* amorphous ternary oxide containing indium and gallium in a mole ratio of 1 to 2, In atom (bonded to 6 O at 2.09 to 2.62 Å), quenched, defect-free, sample ID 3: HSE06 on r2SCAN geometries (remark: such values missed their lab check, which had only other elements; a learned potential made the glass) QCC C_Q for In-115 284 MHz
* hydroxylated (1̄11) surface of monoclinic ZrO₂ with 4.5 bridging OH groups per nm², F atom (bonded to W, and to Zr of the surface; one of 3 alike) of intact adsorbed WF6, 0.75 nm⁻² coverage: PBEsol ΔSCF on r2SCAN+rVV10 geometries (remark: its lab check passed, but had no case like this; a bond of the surface opens) F 1s binding energy (referenced to the vacuum level of the adsorbate-free surface, calibrated to one measured line) 689.76 eV
* O_i near the SiO₂/GaN interfaces (polar faces of GaN), 0.2 Å into the GaN from interface 1, the Ga face, (0001), of GaN against SiO2, bonded to 2 Ga + 1 N at charge +2, bonded to 3 Ga at charge -2: HISS (remark: one site in one model; shallow levels aren't counted) lowest-energy charge state with the Fermi level at the GaN valence band edge 1 e, q(EF = E_CBM), GaN -2 e
* MgO in Fm-3m, Li on Mg's site next to N on O's site, charge -1, spin 1/2, about C4v symmetry, nucleus: O with 5 Mg at 2.04 to 2.08 Å and 1 Li at 2.17 Å, 3.03 Å from the atom with the most spin, mean of 4 alike: HSE06 l = 1 component of the spin population in the atom's PAW sphere 0.012 electrons
* reaction Pt(CH3)3(Cp)* → Pt(cyclo[CCHCHCHCH])(CH3)3* + H* on Si-terminated PtSi(011) (axes b < a < c) precovered with 3.8 N(CH3)2 per nm², lateral cell area: 1.58 nm²: RPBE//rev-vdW-DF2 transition-state energy referenced to the vapor-phase reactant 2.51 eV
* fluorine substituting for oxygen in amorphous gallium zinc oxide with Ga:Zn = 1:1, O site originally coordinated by two Ga at 1.92 and 1.96 Å and two Zn at 2.00 and 2.21 Å: HISS (remark: a learned potential made the glass; not checked against measurements; one site in one model) Fermi level, counted upwards from the conduction band minimum, at which the ion takes two electrons and parts into a neutral O vacancy and a distant ion (charge +1) -0.05 eV
* clean GaAs(110) slab, C atom (bonded to 2 H, C and Ga; C-C 1.53 Å, C-Ga 2.06 Å) of intact adsorbed GaEt3, 0.74 nm⁻² coverage: HSE06 ΔSCF on r2SCAN+rVV10 geometries (remark: not checked against measurements; at best metastable, as a reacted form is lower) ΔBE(C 1s) relative to C bonded to 2 H, C and Ga in gaseous GaEt3 -1.15 eV
* the product complex of the gas-phase silylation HfI4 + SiHCl3 → Hf(SiCl3)I3 + HI, singlet: ωB97X-D3(BJ) entropy change from the isolated reactants at 298 K and 1 bar -146.7 J/(mol K), length of the additional Hf-Cl bond between the two reactants 2.72 Å, Mayer bond order of the extra hafnium–chlorine bond connecting the two reactant fragments 0.41, net Hirshfeld charge on the first reactant moiety 0.03 e
* zircon-type ZrSiO₄, Si vacancy defect adjacent to a H interstitial (v_{Si}–Hᵢ), charge -3, C1 but nearly Cs symmetry, atom: the defect's H, with 1 O as neighbours: r2SCAN maximum eigenvalue of the atom's 3×3 on-site Hessian block (all other atoms frozen) 41.7 eV/Å², middle eigenvalue of the on-site force-constant matrix with all other atoms held fixed 3.61 eV/Å², on-site force constant along the softest direction (all other atoms fixed) 0.75 eV/Å², harmonic ZPE(H) − ZPE(D) 84 meV
* Si dangling bond (backed by two O and one Si) with added O near the interface of SiO2 on Si(001) (model 2), a-SiO₂ side of interface 1, d = 0.9 Å: TASK (remark: one site in one model; shallow levels aren't counted; a lower structure may be missing; the passivant also bonds to other atoms) stable defect charge at EF − EV = 0, with EV that of Si 1 e, q(EF = EC), Si -1 e
* HCHO* → HCO* + H* on Rh(111) precovered with 9.9 CO/nm², lateral cell area: 1.01 nm²: RPBE//rev-vdW-DF2 (remark: the barrier may be too high, as the path starts above the reactants' lowest state; any barrier to entering the layer is left out) transition-state energy referenced to the vapor-phase reactant 1.01 eV
* atomic nitrogen occupying a subsurface interstice of nickel/silicon-terminated NiSi(010), b shortest, c longest (b < a < c), N layer of 10.4 nm⁻², 6 per cell, least tightly bound atom in the most stable site at depth ≤ 2.15 Å, with the others still on the surface: r2SCAN+rVV10 on rescaled rev-vdW-DF2 geometries (remark: the same calculation in rev-vdW-DF2 missed its lab check on pure metals; a host atom moved far off its site; metastable, as a structure with a displaced host atom lies lower) E_rel with respect to N_ads 0.81 eV
* initially bare Mo(211), after adsorbing 16.5 S per nm², reaction 1/2 S2(g) → S(surface), 0.97 nm² cell: rev-vdW-DF2//r2SCAN+rVV10 (remark: r2SCAN+rVV10 missed its lab check; a rebuilt layer, which a real surface needn't reach; r2SCAN+rVV10's magnetism here may be an artefact) mean reaction energy between zero coverage and this coverage -2.48 eV, mean ΔE_rxn from 12.4 nm⁻² up to this coverage -1.42 eV
* diffusion of the pair of substitutional Cu and a vacancy on Si sites along the coincidence interface of tetragonal WSi2(110) with Ti-terminated TiN(111), matched at 4:9 surface cells, rotated by 0.2°, TiN strained by 1.2% and 0.4%: RPBE (remark: the same calculation in r2SCAN missed its lab check; an idealized interface) migration barrier Em, [1̄11] direction 1.68 eV, migration barrier in the plane, perpendicular to [1̄11] 1.68 eV, migration barrier along the easiest direction, referenced to bulk 1.13 eV, migration barrier in the easiest direction minus the bulk's, plus the segregation energy 0.66 eV
* δ-Ni₂Si(100) slab in which one Si atom 0.6 Å below the Ni-terminated surface is replaced by Sc, indices refer to a cell with b < a < c: BEEF-vdW on rescaled rev-vdW-DF2 geometries (remark: the same calculation in rev-vdW-DF2 missed its lab check on pure metals) E_seg (vs. equivalent site 3.5 Å deep, negative when this site is preferred) -0.17 eV
* amorphous Hf0.5Zr0.5O2 on amorphous SiO2, interstitial H (charge -1; 3.0 Å into the amorphous Hf0.5Zr0.5O2 from the interface; nearest its centre are H at 0.0 Å, Zr at 2.0 Å and Zr at 2.1 Å) in a stack: PBEsol on HSE06 geometries (remark: atoms' shifts narrowly missed their lab check; one small model of the interface) defect-induced initial-state Zr 3d core-level shift for one atom 3.8 Å from the defect center -0.22 eV
* 4H-carborundum, Si antisite on the C site adjacent to a Ti dopant on a Si site (Si_{C}–Ti_{Si}), 4H polytype, charge +3, spin 1/2, on the quasi-cubic site of C and the quasi-cubic site of Si, about Cs symmetry, nucleus: Si with 4 C at 1.81 to 1.93 Å, 1 Ti at 2.29 Å and 3 Si at 2.41 to 2.45 Å, part of the defect, 2.29 Å from the atom with the most spin: r2SCAN on HSE06 geometries (remark: the ground state is unsure) site spin magnetisation (Voronoi-cell integration) 0.004 electrons
* intermediate of the gas-phase oxidative addition Ru(dmbd)(CO)2 + PH3 → RuH(dmbd)(PH2)(CO)2, singlet, with both the old and the new bonds; dmbd: 2,3-dimethylbutadiene: ωB97X-D3(BJ) scissile P–H bond distance 1.57 Å, P-H Mayer bond order (bond broken by the reaction) 0.60, Ru–P distance (bond formed in the reaction) 2.52 Å, Mayer bond index of the Ru-P bond that the reaction creates 0.53, Ru–H distance (bond formed in the reaction) 1.75 Å, Mayer bond index of the Ru-H bond that the reaction creates 0.33
* α-cristobalite SiO2(101) with 4.9 single silanols per nm², reaction O-Si(SiCl3)Cl2* + H2O → O-SiCl2(OH)* + SiHCl3 (co-reactant's ligand exchange; following O-H* + Si2Cl6 → O-Si(SiCl3)Cl2* + HCl; the grafted Si is bonded to one O of the surface; SiCl3 = trichlorosilyl), 1.63 nm² cell: transition-state theory on RPBE//r2SCAN+rVV10 (remark: r2SCAN+rVV10 missed its lab check on barriers; a higher saddle may lie on the way; other bonds change too) log10(kf/s⁻¹) at 300 °C starting from the adsorbed pre-reaction complex -4.4, log10(kf/s⁻¹) at 400 °C starting from the adsorbed pre-reaction complex -2.0
* H/Si(111) at a coverage of one H on every top-layer Si atom, etch step (*Si)3Si(CH3) + HF(g) → (*Si)2SiF(CH3) + *SiH (HF breaking the Si-Si back bond), 1.15 nm² slab model: r2SCAN+rVV10 equilibrium length of the product's new Si-F bond 1.63 Å, equilibrium length of the product's new Si-H bond 1.49 Å
* amorphous In-Zn oxide (In:Zn = 5:1), O atom (bonded to 4 In; 3.99 Å from the defect) at an O vacancy with one H 4.1 Å away (charge +1; as H on metal; the missing O was bonded to 4 In; the metals nearest to the vacant site are In at 2.2 Å, In at 2.3 Å, In at 2.5 Å, In at 2.7 Å and Zn at 2.9 Å): r2SCAN (remark: such values missed their lab check; a learned potential made the glass) ¹⁷O QCC (C_Q) 1.51 MHz, asymmetry parameter of the nuclear quadrupole interaction 0.28
* pristine cobalt (0001) substrate, Cl atom (in Cl4Ta; bonded to Ta, and to Co of the surface; one of 2 alike) of the adsorbed product of the step TaCl5 → TaCl4* + Cl*, 1.19 nm⁻² coverage: r2SCAN ΔSCF on r2SCAN+rVV10 geometries (remark: its lab check passed, but had no case like this; the product may have lower forms) Cl 2p3/2 BE (vs. EF, one-point calibration to experiment) 198.75 eV
* O vacancy with added N near the amorphous HfO₂/amorphous In₃GaZn₂O₈ interface, a-In₃GaZn₂O₈ side of interface 1, d = 2.9 Å: HISS (remark: one site in one model; shallow levels aren't counted; the passivant doesn't stay bonded at the defect; includes a wider rearrangement of the stack; a more oxidized form may be more stable; its depth differs with its charge) thermodynamically stable charge state with EF at the valence band maximum of amorphous In₃GaZn₂O₈ 5 e
* self-supporting (100)-cut sheet of orthorhombic HfO₂ (polar space group Pmn2_1, No. 31) made up of 8 layers of cations, H₂O adsorbed on both surfaces at 2 per 39 Å² each, indexed to lattice parameters 3.4, 5.1 and 3.8 Å: one-shot HSE06 on r2SCAN+rVV10 orbitals and geometries (remark: not checked against measurements) energy measured from the monoclinic (P21/c) bulk and a reservoir of free H₂O at 0 K 217.2 meV per cation, ΔE_bulk of the parent phase relative to the m-phase (P21/c) 136.2 meV per cation
* amorphous In-Ga-Zn-O (In:Ga:Zn = 3:2:1), O atom (bonded to 3 In; 3.08 Å from the defect) at interstitial H (charge -1; as a hydroxyl; nearest metals Ga at 2.4 Å, In at 2.5 Å, In at 2.8 Å, In at 3.0 Å and In at 3.6 Å): r2SCAN (remark: such values missed their lab check; a learned potential made the glass; it may ionize in a larger cell; metals trap two of the electrons, and in HSE06 such forms are almost never as stable as charge +1) ¹⁷O QCC (C_Q) 4.55 MHz, asymmetry parameter of the nuclear quadrupole interaction 0.55
* aqueous-phase In–O bond scission by HF + H₃O⁺ in the In₂O₃ model cluster In(OH)F(H₂O)-OIn(OH)₂(H₂O), 3 additional explicit water molecules, 1 M preassociated etchant, incoming ligand binds to the metal first: ωB97M-V/C-PCM//B3LYP-D4 (remark: this method missed its lab check; includes the metal's uptake of water; the metal may hold too few waters; forms with a further bridge, which can be much lower, were left out) G(reactant complex) − G(separated reactants) at 25 °C -174.0 kJ mol⁻¹, ΔG‡(TS1) vs. separated reactants (In–F formation, 25 °C) -138.9 kJ mol⁻¹, G_rel of the intermediate after coordination of a new non-water ligand to the metal and before bond cleavage (25 °C, reference: separated reactants) -190.8 kJ mol⁻¹, free energy of the product complex with respect to the isolated reactants at 25 °C -152.2 kJ mol⁻¹
* gaseous AlMeBr2, name: dibromo(methyl)aluminium: binary-encounter-Bethe (BEB) theory on G0W0 levels//ωB97X-D3(BJ) (remark: not checked against measurements) incident electron energy at maximum ionization cross section 62 eV
* disilicon dinitride oxide in Cmc2₁, vanadium dopant on a Si site, charge +1, atom: O with 1 Si at 1.65 Å and 1 V at 1.73 Å, 1.7 Å from the defect: r2SCAN ground-state partial charge on oxygen from Bader analysis -1.28 e, O Bader charge variation ΔQ with respect to the perfect lattice 0.36 e
* gallium mononitride, S dopant on a N site adjacent to a N vacancy defect (S_{N}–v_{N}), charge +1, spin 1/2, about C1 symmetry, nucleus: Ga with 2 N at 1.95 Å, 1 S at 2.34 Å and 1 Ga at 2.62 Å, 3.16 Å from the atom with the most spin: HSE06 (remark: the isotropic part lacks core polarization) gallium-69 hyperfine parameter along the principal axis of weakest coupling 885 MHz, middle principal value of A(⁶⁹Ga) by magnitude 892 MHz, ⁶⁹Ga principal hyperfine coupling constant (largest in magnitude) 1010 MHz
* clean (100) surface of Si₀.₅Ge₀.₅ with a p(2×2) arrangement of buckled dimers, one impact of a neutral 15 eV Ar atom, perpendicular impact 0.1 Å from the middle of the biggest gap between the top atoms, trajectory 0.51 Å from Ge 2.9 Å under the top and 1.52 Å from Ge 4.3 Å under the top, substrate T = 0 K: r2SCAN molecular dynamics (remark: not checked against measurements; one trajectory, not a mean) kinetic energy of the scattered Ar 5.35 eV, reflected Ar energy as a percentage of its incident energy 35.7 %, polar exit angle θf of scattered Ar, measured from the normal 27 °, θ_scat of reflected Ar (measured from the incident direction) 153 °
* Si-H cleavage by NH₂O⁻(aq) in Si(SiH₃)₂F-H (cluster model for Si), with 3 extra explicit water molecules and 1 M etchant, via an associative route: ωB97M-V/SMD//B3LYP-D4 (remark: this method missed its lab check) ΔE_elec of the reactant complex vs. separated reactants -35.6 kJ mol⁻¹, electronic energy of the first intermediate (adduct) relative to the separated reactants -89.8 kJ mol⁻¹, E_elec of the Si–O bond-forming transition state TS2 relative to the sum of the isolated reactant energies -54.8 kJ mol⁻¹, relative electronic energy of the second intermediate (adduct, separated reactants set to zero) -75.5 kJ mol⁻¹, electronic energy of the third transition state relative to the separated reactants (Si-H breaks and H transfer) -26.5 kJ/mol, ΔEel(separated reactants → product complex) -156.8 kJ mol⁻¹
* Hf(CH₃)* + H* → Hf* + CH₄* on Si-terminated HfSi(210) (axes b < c < a): harmonic transition-state theory on r2SCAN+rVV10//rev-vdW-DF2 (remark: the same calculation in rev-vdW-DF2 missed its lab check on barriers; the saddle is only one stage's, and another may be higher; a lower minimum lies just before the saddle; DFT didn't follow the whole path) common logarithm of the rate constant of the forward reaction in s⁻¹ per site, at 200 °C and unit coverages 4.6, common logarithm of the rate constant of the forward reaction in s⁻¹ per site, at 300 °C and unit coverages 6.3, common logarithm of the rate constant of the forward reaction in s⁻¹ per site, at 400 °C and unit coverages 7.4